Q: What does r2SCAN give for β-Mo2N?
A: The bulk modulus B0 is 320 GPa.
In the lab, Mo2N (phase not stated) shows a bulk modulus of 301 GPa.

Q: What does r2SCAN give for In2 Tm13 [P-1]?
A: The density is 9.24 g/cm3, the energy relative to competing phases is 54 meV atom⁻¹ and the total DOS at the Fermi energy is 0.90 per eV per atom.

Task: estimate the r²SCAN+rVV10 result for HP-Bi2O3 [P31c].
Answer: ΔEf -1.3 eV/atom
As measured, Bi2O3 (P21/c) has a formation enthalpy of -138 kcal/mol (298 K).

Q: What does r2SCAN give for Ba1 Ca1 Si1 [Pnma]?
A: The ΔEf is -0.5 eV/atom.

Task: estimate the r2SCAN result for Ga3 Ni1 Zr2 [Cm].
Answer: magnetization M 0.0 Bohr magnetons per atom

Task: estimate the r2SCAN result for Co3 Re7 [P21].
Answer: cell volume per atom 13 A^3/atom

Task: estimate the r2SCAN result for a (20-21)-oriented surface of hexagonal NiSb (no spin).
Answer: γ_surf 0.9 J/m2

Task: estimate the the study of a defect (r²SCAN, against HSE06's band edges) result for a bismuth dopant on a sulfur site in Al1 Cd1 Cu1 S3 [Cm].
Answer: defect formation enthalpy at mid-gap EF under the growth conditions most favourable to the defect 2.03 eV

Q: What does r2SCAN give for Sr(OH)I [Pnma]?
A: The bulk modulus B0 is 26 GPa.

Task: estimate the r2SCAN result for a (111)-oriented surface of Ir5 Mn1 [P2/m].
Answer: vacuum work function 5.3 eV

Task: estimate the RPBE result for a (110)-oriented surface of CsCl-type CoAl.
Answer: Ead of H using RPBE -0.59 eV, ΔE_CO* (RPBE) -1.88 eV and E_ads(H) − E_ads(CO) (RPBE) 1.29 eV

Q: What does r2SCAN give for Sc3MgIn [Cmcm]?
A: The shear modulus μ is 34 GPa and the Young's modulus is 86 GPa.

Q: What does r2SCAN give for a (010)-oriented surface of ordered CuIn0.125Ga0.875O2 [C2/m]?
A: The γ_surf is 1.0 J/m2.

Task: estimate the PBEsol result for Co2 Ni13 [P-1].
Answer: ΔEf 0.0 eV/atom

Task: estimate the r²SCAN+rVV10 result for ordered Cd0.5Zn0.5GeP2 [I-4].
Answer: cell volume per atom 21 A^3/atom

Q: What does r2SCAN give for C4 Ta1 Zr4 [I4/m]?
A: The cell volume per atom is 14 A^3/atom.